Computed values

formula	symmetry	system	functional	remark	result
ZnGa3Al12	No. 123	neutral aluminum antisite on the gallium site (site 1 of 2), supercell of 32 atoms	r2SCAN+D3(BJ)	-	average DOS within approximately ±0.4 eV of the Fermi level 0.380 states/eV per atom
La2Cu2O5	Pbam	Lu substituting for La, 1 in 8	GGA-PBEsol	-	average DOS within approximately ±0.4 eV of the Fermi level 0.261 states/eV per atom
Sr2YS3	P-3m1	neutral S vacancy (next to 6 Sr), 24-atom cell	SOGGA	-	average DOS within approximately ±0.4 eV of the Fermi level 0.323 states/eV per atom
RuNi2Cu	P-6m2	neutral Ru-on-Cu antisite, 36-atom cell	GGA-PBEsol	-	average DOS within approximately ±0.4 eV of the Fermi level 1.276 states/eV per atom; spin polarisation in the vicinity of the Fermi level -2.88 %; maximum local spin moment 0.511 μB
In2Se	P-3m1	-	r²SCAN	doubtful	average DOS within approximately ±0.4 eV of the Fermi level 0.262 states/eV per atom
Sc2AlSi2	Immm	-	r²SCAN	-	average DOS within approximately ±0.4 eV of the Fermi level 0.429 states/eV per atom
Hf4TaSSe9	P1	neutral Se vacancy (site 9 of 9), 30-atom cell	rVV10	-	average DOS within approximately ±0.4 eV of the Fermi level 0.293 states/eV per atom
MgLaSn	No. 194	-	HSE	-	average DOS within approximately ±0.4 eV of the Fermi level 0.227 states/eV per atom
Pd3Sn2S2	No. 199	substitutional tellurium on the sulfur site, on 1 of 8 sublattice sites	HSE	-	average DOS within approximately ±0.4 eV of the Fermi level 0.265 states/eV per atom
La2Pd3NiGa2	No. 156	substitutional strontium on the lanthanum site (14-fold site), on 1 of 8 sublattice sites	vdW-DF2	-	average DOS within approximately ±0.4 eV of the Fermi level 0.593 states/eV per atom
Sc3HfC2S2	No. 156	substitutional selenium on the sulfur site (next to 3 Hf and 3 Sc), on 1 of 8 sublattice sites	r2SCAN+SOC	-	average DOS within approximately ±0.4 eV of the Fermi level 0.262 states/eV per atom
MgY3Sc3Se8	No. 166	neutral scandium antisite on the selenium site (5-fold site), supercell of 30 atoms	GGA-PBEsol	-	average DOS within approximately ±0.4 eV of the Fermi level 0.461 states/eV per atom
W2V2S5Te3	P3m1	neutral Cu interstitial, 36-atom cell	rVV10	-	average DOS within approximately ±0.4 eV of the Fermi level 0.412 states/eV per atom; spin polarisation in the vicinity of the Fermi level -21.33 %; total spin moment ms of the cell 3.445 μB; maximum local spin moment 0.627 μB
Ir2Ni10Cu3Au	No. 47	-	GGA-PBEsol	-	average DOS within approximately ±0.4 eV of the Fermi level 1.560 states/eV per atom; enthalpy of mixing ΔH_mix from the Immm end members IrNi5Cu2 and IrNi5Au2 6.518 meV/atom
Ba2LaTi2O7	No. 139	neutral oxygen monovacancy (site 3 of 3), supercell of 24 atoms	GGA-PBEsol	-	average DOS within approximately ±0.4 eV of the Fermi level 0.393 states/eV per atom
Hf4S7Te	No. 6	-	rVV10	-	average DOS within approximately ±0.4 eV of the Fermi level 0.169 states/eV per atom
SrPd2Ga5	No. 71	-	rMS-RPBEl	-	average DOS within approximately ±0.4 eV of the Fermi level 0.310 states/eV per atom
Pt7ZnSi2	I4/mmm	neutral Zn-on-Pt antisite (4-fold site), 30-atom cell	HSE	-	average DOS within approximately ±0.4 eV of the Fermi level 0.312 states/eV per atom
MgGdAg	No. 157	-	GGA-PBEsol	not the ground state	average DOS within approximately ±0.4 eV of the Fermi level 1.613 states/eV per atom; spin polarisation in the vicinity of the Fermi level -44.28 %; maximum local spin moment 7.066 μB
YSc2Hf3N6	C2/m	neutral Hf-on-Sc antisite, 36-atom cell	r²SCAN	doubtful	average DOS within approximately ±0.4 eV of the Fermi level 0.209 states/eV per atom
TiRuGe	No. 62	-	GGA-PBEsol	-	average DOS within approximately ±0.4 eV of the Fermi level 0.589 states/eV per atom
AgIn	P6/mmm	Pb substituting for Ag, 1 in 18	GGA-PBEsol	-	average DOS within approximately ±0.4 eV of the Fermi level 0.339 states/eV per atom
Zr4N3	No. 2	substitutional carbon on the nitrogen site (site 1 of 2), on 1 of 12 sublattice sites	HSEsol	-	average DOS within approximately ±0.4 eV of the Fermi level 0.289 states/eV per atom
Hf6PtIn2	No. 189	neutral interstitial indium, supercell of 27 atoms	HSE	-	average DOS within approximately ±0.4 eV of the Fermi level 0.585 states/eV per atom
Ni9Ge2As	P4/mmm	neutral As vacancy, 48-atom cell	BEEF-vdW	-	average DOS within approximately ±0.4 eV of the Fermi level 0.825 states/eV per atom
Ca8Mg2In	No. 44	-	r²SCAN	-	average DOS within approximately ±0.4 eV of the Fermi level 0.825 states/eV per atom
Pd5In	No. 155	substitutional gold on the palladium site (next to 2 In and 10 Pd), on 1 of 20 sublattice sites	HSE	doubtful	average DOS within approximately ±0.4 eV of the Fermi level 0.412 states/eV per atom
HfPtAl	No. 190	substitutional zirconium on the hafnium site, on 1 of 12 sublattice sites	TASK	-	average DOS within approximately ±0.4 eV of the Fermi level 0.320 states/eV per atom
ZrTiGe	No. 139	substitutional hafnium on the titanium site, on 1 of 10 sublattice sites	rev-vdW-DF2	-	average DOS within approximately ±0.4 eV of the Fermi level 0.937 states/eV per atom
La6InPbGe	No. 174	-	vdW-DF-C09	-	average DOS within approximately ±0.4 eV of the Fermi level 1.266 states/eV per atom
MgTi2Sn	No. 123	substitutional indium on the magnesium site, on 1 of 8 sublattice sites	r²SCAN	-	average DOS within approximately ±0.4 eV of the Fermi level 0.890 states/eV per atom
Ti2GaC MAX phase	P63/mmc	-	PBEsol+SOC	-	average DOS within approximately ±0.4 eV of the Fermi level 0.392 states/eV per atom